Relaxed structures from a DFT study of Cu on Si's site in SiC (F-43m)

They can include metastable forms and reference structures, such as a clean host or a free molecule. Learned potentials proposed many of the starting structures, and made any amorphous part.

A periodic cell (C108CuSi107, charge -2, net moment 1 μB), relaxed in HSE06:
216
Lattice="0 13.0701 0 -13.0701 0 0 0 0 13.0701" pbc="T T T"
Si -8.734 0 0
Si -4.337 0 0
Cu 0 0 0
Si -10.921 2.17 0.021
Si -6.535 2.174 0
Si -8.712 4.357 0.003
Si 0 4.351 0
Si -10.892 6.535 0
Si -6.535 6.535 0
Si -2.178 6.535 0
Si -4.358 8.713 0.003
Si 0 8.72 0
Si -6.535 10.896 0
Si -2.149 10.9 0.021
C -7.628 1.088 1.088
C -3.252 1.088 1.088
C -9.792 3.281 1.087
C -5.445 3.265 1.09
C -1.089 3.277 1.094
C -11.98 5.447 1.09
C -7.619 5.448 1.089
C -3.271 5.448 1.091
C -9.799 7.622 1.091
C -5.451 7.622 1.089
C -1.09 7.623 1.09
C -11.981 9.794 1.094
C -7.625 9.805 1.09
C -3.279 9.789 1.087
C -9.818 11.983 1.088
C -5.442 11.982 1.088
C -11.931 1.184 1.184
C -1.139 11.887 1.184
Si -10.921 0.021 2.17
Si -6.535 0 2.174
Si -13.057 2.182 2.182
Si -8.721 2.178 2.178
Si -4.343 2.17 2.17
Si -10.893 4.353 2.182
Si -6.534 4.354 2.177
Si -2.175 4.354 2.174
Si -8.713 6.534 2.178
Si -4.358 6.536 2.178
Si 0 6.535 2.179
Si -10.896 8.716 2.174
Si -6.536 8.717 2.177
Si -2.177 8.717 2.182
Si -8.727 10.9 2.17
Si -4.349 10.892 2.178
Si -0.013 10.889 2.182
Si -2.149 13.049 2.17
C -9.792 1.087 3.281
C -5.445 1.09 3.266
C -1.089 1.094 3.277
C -11.985 3.293 3.293
C -7.623 3.268 3.268
C -3.267 3.268 3.268
C -9.799 5.448 3.27
C -5.447 5.445 3.268
C -1.092 5.449 3.271
C -11.978 7.621 3.271
C -7.624 7.625 3.268
C -3.271 7.622 3.27
C -9.803 9.802 3.268
C -5.448 9.802 3.268
C -1.085 9.777 3.293
C -11.981 11.976 3.277
C -7.625 11.98 3.266
C -3.279 11.983 3.281
Si -8.712 0.003 4.357
Si 0 0 4.351
Si -10.893 2.182 4.353
Si -6.534 2.177 4.354
Si -2.175 2.174 4.354
Si -13.069 4.365 4.365
Si -8.713 4.355 4.355
Si -4.356 4.354 4.355
Si -10.891 6.534 4.357
Si -6.535 6.535 4.356
Si -2.18 6.536 4.357
Si -8.715 8.716 4.354
Si -4.357 8.715 4.356
Si -0.002 8.705 4.365
Si -10.896 10.896 4.354
Si -6.536 10.893 4.354
Si -2.177 10.889 4.353
Si -4.358 13.067 4.357
C -11.98 1.09 5.447
C -7.619 1.089 5.448
C -3.271 1.091 5.448
C -9.799 3.27 5.448
C -5.447 3.268 5.445
C -1.092 3.271 5.449
C -7.623 5.446 5.446
C -3.27 5.446 5.446
C -9.8 7.624 5.446
C -5.447 7.624 5.446
C -11.978 9.799 5.449
C -7.624 9.802 5.445
C -3.271 9.8 5.448
C -9.799 11.98 5.448
C -5.451 11.981 5.448
C -1.09 11.98 5.447
C -11.98 5.453 5.453
C -1.091 7.617 5.453
Si -10.892 0 6.535
Si -6.535 0 6.535
Si -2.178 0 6.535
Si -8.713 2.178 6.534
Si -4.358 2.178 6.536
Si 0 2.178 6.535
Si -10.891 4.357 6.534
Si -6.535 4.355 6.535
Si -2.18 4.357 6.536
Si -8.713 6.535 6.535
Si -4.357 6.535 6.535
Si 0 6.535 6.535
Si -10.891 8.713 6.536
Si -6.535 8.715 6.535
Si -2.18 8.713 6.534
Si -8.712 10.892 6.536
Si -4.358 10.892 6.534
Si 0 10.892 6.535
C -9.799 1.091 7.622
C -5.451 1.089 7.622
C -1.09 1.09 7.623
C -11.978 3.271 7.621
C -7.624 3.268 7.625
C -3.271 3.27 7.622
C -9.8 5.446 7.624
C -5.447 5.446 7.624
C -1.091 5.453 7.618
C -11.98 7.617 7.617
C -7.623 7.624 7.624
C -3.27 7.624 7.624
C -9.799 9.8 7.622
C -5.447 9.802 7.625
C -1.092 9.799 7.621
C -11.98 11.98 7.623
C -7.619 11.981 7.622
C -3.271 11.98 7.622
Si -4.358 0.003 8.713
Si 0 0 8.72
Si -10.896 2.174 8.716
Si -6.536 2.177 8.717
Si -2.177 2.182 8.717
Si -8.715 4.354 8.716
Si -4.357 4.355 8.715
Si -0.002 4.365 8.705
Si -10.891 6.536 8.713
Si -6.535 6.535 8.715
Si -2.18 6.534 8.713
Si -13.069 8.705 8.705
Si -8.713 8.715 8.715
Si -4.356 8.716 8.716
Si -10.893 10.888 8.717
Si -6.534 10.893 8.717
Si -2.175 10.896 8.716
Si -8.712 13.067 8.713
C -11.981 1.094 9.794
C -7.625 1.09 9.805
C -3.279 1.087 9.789
C -9.803 3.268 9.802
C -5.448 3.268 9.802
C -1.085 3.293 9.777
C -11.978 5.449 9.799
C -7.624 5.445 9.802
C -3.271 5.448 9.8
C -9.799 7.622 9.8
C -5.447 7.625 9.802
C -1.092 7.621 9.799
C -11.985 9.777 9.777
C -7.622 9.802 9.802
C -3.267 9.802 9.802
C -9.792 11.983 9.789
C -5.445 11.98 9.805
C -1.089 11.976 9.794
Si -6.535 0 10.896
Si -2.149 0.021 10.9
Si -8.727 2.17 10.9
Si -4.349 2.178 10.893
Si -0.013 2.182 10.889
Si -10.896 4.354 10.896
Si -6.536 4.354 10.893
Si -2.177 4.353 10.889
Si -8.712 6.536 10.892
Si -4.358 6.534 10.893
Si 0 6.535 10.892
Si -10.893 8.717 10.889
Si -6.534 8.716 10.893
Si -2.175 8.716 10.896
Si -13.057 10.888 10.889
Si -8.721 10.892 10.892
Si -4.343 10.9 10.9
Si -10.921 13.049 10.9
C -1.139 1.184 11.887
C -11.931 11.886 11.886
C -9.818 1.088 11.983
C -5.442 1.088 11.982
C -11.981 3.276 11.976
C -7.625 3.265 11.981
C -3.279 3.281 11.983
C -9.799 5.448 11.98
C -5.451 5.448 11.981
C -1.09 5.447 11.98
C -11.98 7.623 11.98
C -7.619 7.622 11.981
C -3.271 7.622 11.98
C -9.792 9.789 11.983
C -5.445 9.805 11.981
C -1.089 9.794 11.976
C -7.628 11.982 11.982
C -3.252 11.983 11.983
Si -2.149 2.17 13.049
Si -10.921 10.9 13.049
Si -4.358 4.357 13.067
Si -8.712 8.713 13.067

A periodic cell (C108CuSi107, charge -1, net moment 2 μB), relaxed in HSE06:
216
Lattice="0 13.0701 0 -13.0701 0 0 0 0 13.0701" pbc="T T T"
Si -6.534 2.178 -0.001
Si -2.169 2.171 -0.001
Si -4.357 4.357 0
Si -10.892 6.537 -0.001
Si -6.536 6.534 0
Si -2.178 6.536 0
Si -8.713 8.713 0
Si -4.364 8.707 0.004
Si -0.002 8.72 0.002
Si -10.9 10.899 0.002
Si -6.534 10.893 0.001
Si -2.178 10.891 0.03
Cu -0.038 13.04 0.029
Si -4.348 13.069 0.002
C -7.624 1.089 1.088
C -3.264 1.085 1.092
C -11.906 1.166 1.135
C -9.788 3.282 1.084
C -5.445 3.267 1.09
C -1.09 3.271 1.089
C -11.981 5.446 1.089
C -7.621 5.449 1.089
C -3.269 5.446 1.09
C -9.803 7.624 1.09
C -5.453 7.617 1.09
C -1.091 7.624 1.091
C -11.985 9.803 1.094
C -7.624 9.802 1.09
C -3.29 9.78 1.091
C -9.801 11.98 1.09
C -5.445 11.98 1.09
C -1.177 11.887 1.184
Si -6.534 -0.001 2.178
Si -8.716 2.179 2.175
Si -4.351 2.172 2.176
Si -0.002 2.172 2.171
Si -10.891 4.354 2.175
Si -6.535 4.355 2.178
Si -2.177 4.355 2.177
Si -8.714 6.535 2.178
Si -4.359 6.533 2.179
Si -0.001 6.536 2.178
Si -10.897 8.717 2.176
Si -6.537 8.712 2.179
Si -2.183 8.713 2.183
Si -8.716 10.893 2.177
Si -4.357 10.887 2.183
Si -0.029 10.889 2.182
Si -2.178 13.04 2.18
Si -10.9 13.068 2.171
C -9.797 1.088 3.272
C -5.447 1.089 3.269
C -1.093 1.085 3.267
C -11.982 3.274 3.273
C -7.624 3.268 3.267
C -3.268 3.267 3.267
C -9.802 5.446 3.268
C -5.447 5.444 3.269
C -1.09 5.446 3.269
C -11.981 7.622 3.27
C -7.626 7.623 3.269
C -3.272 7.619 3.272
C -9.803 9.802 3.268
C -5.451 9.798 3.272
C -1.091 9.778 3.292
C -11.985 11.976 3.267
C -7.624 11.98 3.268
C -3.29 11.979 3.291
Si -0.002 13.068 4.35
Si -8.713 0 4.357
Si -10.893 2.177 4.353
Si -6.535 2.178 4.355
Si -2.176 2.173 4.353
Si -8.714 4.356 4.355
Si -4.356 4.354 4.356
Si 0 4.358 4.357
Si -10.892 6.535 4.355
Si -6.536 6.534 4.357
Si -2.18 6.533 4.358
Si -8.716 8.714 4.356
Si -4.359 8.712 4.358
Si -0.004 8.705 4.365
Si -10.897 10.894 4.353
Si -6.537 10.891 4.358
Si -2.183 10.887 4.357
Si -4.364 13.066 4.364
C -11.981 1.089 5.445
C -7.622 1.09 5.446
C -3.27 1.089 5.447
C -9.801 3.269 5.444
C -5.446 3.267 5.446
C -1.09 3.268 5.446
C -11.98 5.448 5.447
C -7.625 5.446 5.446
C -3.269 5.444 5.447
C -9.803 7.624 5.446
C -5.448 7.622 5.448
C -11.981 9.8 5.448
C -7.626 9.801 5.447
C -9.802 11.98 5.446
C -1.091 11.98 5.446
C -1.091 7.617 5.453
C -3.272 9.798 5.451
C -5.453 11.98 5.453
Si -10.892 0.001 6.534
Si -6.536 0 6.536
Si -2.178 0 6.534
Si -8.712 2.179 6.532
Si -4.356 2.178 6.535
Si 0 2.178 6.534
Si -10.891 4.358 6.532
Si -6.534 4.357 6.534
Si -2.178 4.356 6.535
Si -8.713 6.536 6.534
Si -4.357 6.534 6.536
Si 0 6.534 6.536
Si -10.892 8.715 6.535
Si -6.536 8.713 6.536
Si -2.18 8.712 6.537
Si -8.714 10.892 6.535
Si -4.359 10.891 6.537
Si -0.001 10.892 6.534
C -9.799 1.092 7.62
C -5.447 1.09 7.622
C -1.089 1.09 7.624
C -11.979 3.271 7.62
C -7.623 3.269 7.623
C -3.268 3.268 7.623
C -9.801 5.447 7.623
C -5.446 5.446 7.624
C -1.089 5.45 7.621
C -11.98 7.623 7.622
C -7.625 7.624 7.624
C -3.269 7.623 7.626
C -9.802 9.802 7.624
C -5.447 9.801 7.626
C -1.09 9.801 7.624
C -11.981 11.981 7.624
C -7.621 11.981 7.621
C -3.269 11.98 7.624
Si -13.068 0.002 8.717
Si -8.708 0.001 8.708
Si -4.357 0 8.713
Si -10.89 2.181 8.709
Si -6.533 2.179 8.712
Si -2.175 2.18 8.715
Si -8.712 4.358 8.712
Si -4.355 4.356 8.714
Si 0.001 4.364 8.706
Si -10.891 6.538 8.712
Si -6.534 6.536 8.714
Si -2.178 6.535 8.714
Si -8.714 8.715 8.714
Si -4.356 8.714 8.716
Si 0 8.713 8.712
Si -10.891 10.895 8.716
Si -6.535 10.893 8.715
Si -2.177 10.893 8.715
C -11.975 1.097 9.793
C -7.62 1.091 9.799
C -3.272 1.089 9.796
C -9.799 3.271 9.799
C -5.445 3.269 9.801
C -1.084 3.284 9.786
C -7.623 5.447 9.801
C -3.268 5.447 9.802
C -11.979 5.451 9.799
C -9.801 7.626 9.802
C -5.446 7.624 9.803
C -1.09 7.625 9.803
C -11.982 9.797 9.796
C -7.624 9.803 9.802
C -3.268 9.803 9.803
C -9.788 11.986 9.788
C -5.445 11.98 9.803
C -1.09 11.981 9.799
Si -10.887 0.007 10.885
Si -6.534 0.001 10.892
Si -2.169 0.001 10.899
Si -13.065 2.186 10.883
Si -8.71 2.18 10.89
Si -4.353 2.178 10.892
Si -10.89 4.361 10.889
Si -6.533 4.358 10.891
Si -2.175 4.355 10.89
Si -8.712 6.538 10.891
Si -4.356 6.535 10.892
Si 0.001 6.537 10.892
Si -10.893 8.717 10.893
Si -6.535 8.715 10.892
Si -2.176 8.718 10.897
Si -8.716 10.895 10.891
Si -4.351 10.895 10.898
Si -0.002 10.899 10.898
C -1.13 1.168 11.901
C -11.905 11.936 11.903
C -9.795 1.096 11.974
C -5.444 1.089 11.981
C -11.975 3.277 11.973
C -7.62 3.271 11.979
C -3.272 3.274 11.981
C -5.447 5.448 11.98
C -1.089 5.446 11.98
C -9.799 5.45 11.979
C -11.981 7.626 11.981
C -7.622 7.624 11.981
C -3.27 7.623 11.981
C -9.797 9.798 11.982
C -5.447 9.801 11.981
C -1.093 9.804 11.985
C -7.624 11.982 11.981
C -3.264 11.978 11.985
Si -8.718 0.002 13.068
Si -10.887 2.185 13.063
Si -13.068 4.353 13.068
Si -8.708 4.362 13.069

A periodic cell (C108CuSi107, net moment 3 μB), relaxed in HSE06:
216
Lattice="0 13.0701 0 -13.0701 0 0 0 0 13.0701" pbc="T T T"
Si -8.713 0 0
Si -4.357 0 0
Cu 0 0 0
Si -6.535 2.179 0
Si -2.186 2.186 0.009
Si -4.361 4.361 0.001
Si 0 4.357 0
Si -10.891 6.535 0
Si -6.535 6.535 0
Si -2.179 6.535 0
Si -8.709 8.709 0.001
Si 0 8.714 0
Si -10.884 10.884 0.009
Si -6.535 10.891 0
C -7.624 1.089 1.089
C -3.272 1.092 1.092
C -9.794 3.276 1.09
C -5.448 3.269 1.09
C -1.092 3.271 1.092
C -11.981 5.446 1.089
C -7.622 5.448 1.09
C -3.269 5.447 1.09
C -9.801 7.623 1.09
C -5.448 7.622 1.09
C -1.089 7.624 1.089
C -11.978 9.799 1.092
C -7.623 9.801 1.09
C -3.277 9.793 1.09
C -9.799 11.978 1.092
C -5.446 11.981 1.089
C -11.908 1.162 1.162
C -1.162 11.908 1.162
Si -6.535 0 2.179
Si -2.187 0.009 2.187
Si -8.712 2.179 2.179
Si -4.36 2.18 2.18
Si -0.009 2.186 2.187
Si -10.891 4.358 2.179
Si -6.536 4.358 2.179
Si -2.18 4.36 2.18
Si -8.712 6.535 2.179
Si -4.358 6.535 2.179
Si 0 6.535 2.179
Si -10.89 8.71 2.18
Si -6.535 8.712 2.179
Si -2.179 8.712 2.179
Si -13.061 10.883 2.187
Si -8.71 10.89 2.18
Si -4.358 10.891 2.179
Si -10.884 13.061 2.187
C -9.794 1.09 3.276
C -5.448 1.09 3.269
C -1.092 1.092 3.272
C -11.981 3.276 3.276
C -7.624 3.268 3.269
C -3.269 3.269 3.269
C -9.802 5.446 3.269
C -5.446 5.446 3.268
C -1.09 5.447 3.269
C -11.98 7.622 3.269
C -7.624 7.624 3.268
C -3.269 7.624 3.269
C -9.801 9.801 3.269
C -5.446 9.801 3.269
C -1.09 9.793 3.277
C -11.978 11.978 3.272
C -7.623 11.98 3.269
C -3.277 11.98 3.277
Si -4.362 0.002 4.362
Si 0 0 4.357
Si -10.891 2.179 4.358
Si -6.536 2.179 4.358
Si -2.18 2.18 4.36
Si -8.713 4.357 4.357
Si -4.358 4.358 4.358
Si -0.001 4.361 4.361
Si -10.891 6.534 4.358
Si -6.535 6.535 4.357
Si -2.179 6.535 4.358
Si -13.069 8.709 4.362
Si -8.712 8.712 4.358
Si -4.357 8.713 4.357
Si -10.89 10.89 4.36
Si -6.535 10.891 4.358
Si -2.179 10.891 4.358
Si -8.709 13.069 4.361
C -11.981 1.089 5.446
C -7.622 1.09 5.448
C -3.269 1.09 5.448
C -9.802 3.268 5.446
C -5.446 3.268 5.446
C -1.09 3.269 5.448
C -11.98 5.448 5.448
C -7.624 5.446 5.446
C -3.268 5.446 5.446
C -9.802 7.624 5.446
C -5.446 7.624 5.446
C -1.09 7.622 5.448
C -11.98 9.801 5.448
C -7.624 9.802 5.446
C -3.269 9.801 5.446
C -9.801 11.98 5.448
C -5.448 11.98 5.448
C -1.089 11.981 5.446
Si -10.891 0 6.535
Si -6.535 0 6.535
Si -2.179 0 6.535
Si -8.712 2.179 6.534
Si -4.358 2.179 6.536
Si 0 2.179 6.535
Si -10.891 4.358 6.534
Si -6.535 4.357 6.535
Si -2.179 4.358 6.535
Si -8.713 6.535 6.535
Si -4.357 6.535 6.535
Si 0 6.535 6.535
Si -10.891 8.712 6.536
Si -6.535 8.713 6.535
Si -2.179 8.712 6.535
Si -8.712 10.891 6.535
Si -4.358 10.891 6.535
Si 0 10.891 6.535
C -9.801 1.09 7.622
C -5.448 1.09 7.622
C -1.089 1.089 7.624
C -11.98 3.269 7.622
C -7.624 3.268 7.624
C -3.268 3.268 7.624
C -9.802 5.446 7.624
C -5.446 5.446 7.624
C -1.09 5.448 7.622
C -11.98 7.622 7.622
C -7.624 7.624 7.624
C -3.268 7.624 7.624
C -9.802 9.802 7.624
C -5.446 9.802 7.624
C -1.09 9.801 7.623
C -11.981 11.981 7.625
C -7.622 11.98 7.622
C -3.269 11.98 7.623
Si -8.709 0.002 8.709
Si 0 0 8.714
Si -10.89 2.18 8.71
Si -6.534 2.179 8.712
Si -2.179 2.179 8.712
Si -13.069 4.361 8.709
Si -8.712 4.358 8.712
Si -4.357 4.357 8.713
Si -10.891 6.536 8.712
Si -6.535 6.535 8.713
Si -2.179 6.535 8.712
Si -8.713 8.713 8.713
Si -4.358 8.712 8.712
Si -0.001 8.709 8.709
Si -10.891 10.891 8.712
Si -6.535 10.891 8.712
Si -2.18 10.89 8.71
Si -4.361 13.069 8.709
C -11.978 1.092 9.798
C -7.622 1.09 9.801
C -3.276 1.09 9.794
C -9.801 3.269 9.801
C -5.446 3.268 9.802
C -1.09 3.276 9.794
C -11.98 5.448 9.801
C -7.624 5.446 9.802
C -3.269 5.446 9.802
C -9.802 7.624 9.802
C -5.446 7.624 9.802
C -1.09 7.622 9.801
C -11.981 9.794 9.794
C -7.624 9.802 9.802
C -3.269 9.801 9.801
C -9.794 11.98 9.794
C -5.448 11.98 9.801
C -1.092 11.978 9.799
Si -10.883 0.009 10.883
Si -6.535 0 10.891
Si -13.061 2.187 10.883
Si -8.71 2.18 10.89
Si -4.358 2.179 10.891
Si -10.89 4.36 10.89
Si -6.534 4.358 10.891
Si -2.179 4.358 10.891
Si -8.712 6.536 10.891
Si -4.358 6.534 10.891
Si 0 6.535 10.891
Si -10.891 8.712 10.891
Si -6.536 8.712 10.891
Si -2.18 8.71 10.89
Si -8.712 10.891 10.891
Si -4.36 10.89 10.89
Si -0.009 10.884 10.884
Si -2.186 13.061 10.884
C -1.162 1.162 11.908
C -11.908 11.908 11.908
C -9.798 1.092 11.978
C -5.446 1.089 11.981
C -11.978 3.272 11.978
C -7.622 3.269 11.98
C -3.276 3.276 11.98
C -9.801 5.448 11.98
C -5.448 5.448 11.98
C -1.089 5.446 11.981
C -11.981 7.624 11.981
C -7.622 7.622 11.98
C -3.269 7.622 11.98
C -9.794 9.794 11.98
C -5.448 9.801 11.98
C -1.092 9.798 11.979
C -7.624 11.981 11.981
C -3.272 11.978 11.978
Si -10.883 2.187 13.061
Si -8.709 4.361 13.069
Si -4.362 8.709 13.068
Si -2.187 10.883 13.061

A periodic cell (C108CuSi107, charge +1, net moment 2 μB), relaxed in HSE06:
216
Lattice="0 13.0701 0 -13.0701 0 0 0 0 13.0701" pbc="T T T"
Si -8.712 0 0.001
Si -4.365 0.016 0.009
Si -10.887 2.18 0.002
Si -6.539 2.181 0.002
Si -2.193 2.187 0.009
Si -13.066 4.361 -0.001
Si -8.712 4.358 0.001
Si -4.359 4.36 0.002
Si -10.889 6.534 0.003
Si -6.536 6.534 0.001
Si -2.178 6.534 0.001
Si -13.064 8.704 0.009
Si -8.712 8.711 0.003
Si -4.358 8.709 0.002
Si -10.882 10.886 0.009
Si -6.539 10.888 -0.001
Si -2.162 10.872 0.021
Si -13.049 13.054 0.021
C -11.968 1.091 1.1
C -7.624 1.089 1.089
C -3.266 1.088 1.09
C -9.8 3.269 1.09
C -5.445 3.267 1.088
C -1.083 3.269 1.091
C -11.979 5.446 1.091
C -7.624 5.446 1.09
C -3.267 5.446 1.089
C -9.802 7.624 1.091
C -5.447 7.622 1.09
C -1.088 7.621 1.092
C -11.979 9.801 1.092
C -7.624 9.801 1.091
C -3.269 9.791 1.1
C -9.799 11.98 1.092
C -5.448 11.975 1.091
C -1.085 11.977 1.095
Si -6.538 0.003 2.181
Si -13.066 2.178 2.182
Si -8.712 2.18 2.179
Si -4.359 2.181 2.182
Si -10.89 4.358 2.179
Si -6.536 4.358 2.179
Si -2.181 4.36 2.181
Si -13.068 6.534 2.181
Si -8.713 6.535 2.18
Si -4.358 6.534 2.179
Si -10.889 8.711 2.182
Si -6.536 8.712 2.179
Si -2.175 8.705 2.186
Si -13.065 10.887 2.186
Si -8.712 10.89 2.181
Si -4.356 10.888 2.182
Si -10.883 13.067 2.186
Si -2.176 13.068 2.182
C -9.799 1.09 3.27
C -5.446 1.089 3.267
C -1.089 1.089 3.267
C -11.979 3.269 3.268
C -7.624 3.268 3.267
C -3.267 3.268 3.267
C -9.802 5.447 3.268
C -5.446 5.446 3.267
C -1.088 5.447 3.268
C -11.981 7.625 3.27
C -7.625 7.624 3.268
C -3.268 7.621 3.27
C -9.803 9.803 3.27
C -5.447 9.801 3.268
C -1.088 9.801 3.27
C -11.979 11.98 3.27
C -7.625 11.98 3.268
C -3.267 11.981 3.267
Si -13.069 0.001 4.356
Si -8.713 0.001 4.357
Si -4.358 0 4.356
Si -10.889 2.181 4.355
Si -6.536 2.18 4.356
Si -2.178 2.18 4.356
Si -13.068 4.359 4.356
Si -8.713 4.358 4.356
Si -4.358 4.358 4.356
Si -10.891 6.536 4.358
Si -6.536 6.535 4.356
Si -2.179 6.535 4.357
Si -8.714 8.713 4.358
Si -4.359 8.711 4.355
Si 0.001 8.713 4.359
Si -10.891 10.891 4.359
Si -6.537 10.89 4.356
Si -2.179 10.891 4.356
C -11.98 1.092 5.444
C -7.626 1.09 5.443
C -3.268 1.09 5.445
C -9.802 3.27 5.445
C -5.447 3.269 5.444
C -1.088 3.271 5.442
C -11.981 5.448 5.446
C -7.625 5.447 5.446
C -3.268 5.448 5.443
C -9.804 7.626 5.447
C -5.447 7.624 5.445
C -1.089 7.626 5.448
C -11.983 9.805 5.45
C -7.626 9.803 5.446
C -3.27 9.802 5.444
C -9.804 11.981 5.448
C -5.449 11.98 5.442
C -1.09 11.982 5.446
Si -10.888 0.01 6.531
Si -2.18 0.002 6.529
Si -13.064 2.187 6.525
Si -8.712 2.181 6.532
Si -4.358 2.18 6.53
Si -10.889 4.361 6.533
Si -6.536 4.358 6.533
Si -2.175 4.365 6.527
Si -8.714 6.536 6.534
Si -4.359 6.534 6.532
Si 0.001 6.537 6.535
Si -10.893 8.715 6.536
Si -6.539 8.711 6.533
Si -2.188 8.71 6.532
Si -8.715 10.891 6.535
Si -4.365 10.886 6.525
Si -0.004 10.896 6.533
Si -6.543 13.067 6.527
C -9.8 1.092 7.623
C -5.457 1.091 7.612
C -1.088 1.097 7.615
C -11.979 3.27 7.622
C -7.624 3.269 7.623
C -3.269 3.279 7.612
C -9.803 5.448 7.624
C -5.447 5.446 7.623
C -1.088 5.449 7.622
C -11.983 7.628 7.626
C -7.626 7.625 7.624
C -3.27 7.622 7.623
C -9.806 9.805 7.626
C -5.448 9.801 7.622
C -1.089 9.805 7.626
C -11.983 11.981 7.626
C -7.627 11.98 7.622
C -3.275 11.98 7.615
Si -13.059 0.042 8.703
Si -8.712 0.001 8.712
Si -10.882 2.187 8.708
Si -6.539 2.178 8.71
Si -2.162 2.2 8.693
Si -13.065 4.364 8.708
Si -8.712 4.359 8.711
Si -4.356 4.361 8.71
Si -10.891 6.537 8.713
Si -6.537 6.534 8.711
Si -2.179 6.534 8.712
Si -8.715 8.713 8.713
Si -4.365 8.704 8.708
Si -0.004 8.712 8.717
Si -10.89 10.896 8.717
Si -6.542 10.887 8.708
Si -2.221 10.882 8.703
Si -4.378 13.054 8.693
C -3.331 1.152 9.707
C -1.028 11.921 9.742
C -11.971 1.097 9.801
C -7.623 1.089 9.802
C -9.799 3.271 9.802
C -5.448 3.269 9.796
C -1.085 3.273 9.799
C -11.979 5.449 9.802
C -7.625 5.447 9.801
C -3.267 5.445 9.802
C -9.805 7.626 9.802
C -5.449 7.621 9.802
C -1.09 7.624 9.804
C -11.983 9.805 9.802
C -7.627 9.801 9.802
C -3.275 9.793 9.801
C -9.802 11.982 9.804
C -5.451 11.977 9.798
Si -10.885 0.002 10.893
Cu -2.2 0.022 10.914
Si -13.05 2.2 10.876
Si -8.712 2.18 10.891
Si -4.365 2.187 10.907
Si -10.883 4.365 10.889
Si -6.538 4.36 10.895
Si -2.176 4.36 10.89
Si -13.069 6.534 10.892
Si -8.713 6.535 10.893
Si -4.358 6.534 10.891
Si -10.888 8.71 10.901
Si -6.543 8.705 10.889
Si -2.18 8.707 10.893
Si -13.059 10.882 10.934
Si -8.712 10.89 10.892
Si -4.378 10.872 10.876
Si -6.538 13.068 10.89
C -9.801 1.09 11.981
C -5.446 1.088 11.98
C -0.993 1.152 12.044
C -11.968 3.279 11.983
C -7.624 3.268 11.981
C -3.266 3.268 11.98
C -9.799 5.448 11.982
C -5.446 5.446 11.981
C -1.089 5.445 11.981
C -11.98 7.622 11.983
C -7.626 7.621 11.982
C -3.268 7.623 11.981
C -9.8 9.802 11.983
C -5.457 9.79 11.983
C -1.088 9.793 11.989
C -3.331 11.885 12.044
C -11.971 11.98 11.989
C -7.623 11.981 11.981
